First-principles data

* tricalcium tungstate (Ca3WO6) (P21/c): r2SCAN+U compression modulus 132 GPa
* ordered Hg0.25Cd0.75Se (I-42m): r2SCAN+rVV10 compression modulus 54 GPa